Simulation summary

When Al2Ru (I4/mmm) (-2% axial strain in the [110] direction) is calculated with r²SCAN, the unit cell dimension a is 3.093 Å, the c-axis lattice parameter is 8.505 Å, the ρ is 6.329 g/cm3, the mean NN distance is 2.549 Å, the d_min(Ru–first shell) is 2.549 Å and the longest Ru–neighbour distance in the first coordination sphere is 3.093 Å. Experiment gives unstrained Al2Ru (Fddd) a density of 6.206 g/cm³ (X-ray).

When AlInSbAs (R3m) is calculated with PET-OMat-S (machine-learned potential), the average volume per atom is 30 Å³/atom.

We ran HSE on YPo (Fm-3m) and found that its computed band gap Eg is 0.0 eV.

We ran HSE on MnLi2Cl4 (I-4) (120° spiral spin structure) and found that its computed band gap Eg is 6.0 eV.